First-principles data

Crystal; Space group; System; Theory; Median phonon group velocity (heat-carrying modes, κ_max direction) [km/s]; Median relaxation time of heat-carrying phonons along the highest-κ direction [ps]
chromium triiodide; No. 12; at 600 K; r2SCAN+U+rVV10; 1.2; 7.5
In2Ga3P3S3; Pmm2; at 600 K; DFT (r2SCAN); 1.8; 8.5